Zn2SeTe (P4/mmm)
functional: vdW-DF2
Debye temperature from elastic wave velocities: 234.2 K

Ga₄PAs₃ (No. 121)
functional: DFT (PBEsol)
G_VRH: 45.52 GPa
VRH-averaged elastic modulus E: 113.1 GPa
elastic stiffness coefficient c11: 115.5 GPa
elastic stiffness coefficient c12: 51.73 GPa
elastic stiffness coefficient c13: 51.94 GPa

NbO2 (Cm)
functional: TM
D(E) averaged from about 0.4 eV below to about 0.4 eV above E_F: 0.462 states/eV per atom

GaAlTe3 (Cc)
functional: DFT (PBEsol)
polycrystalline shear wave velocity: 1.839 km s⁻¹
Debye temperature from elastic wave velocities: 193.2 K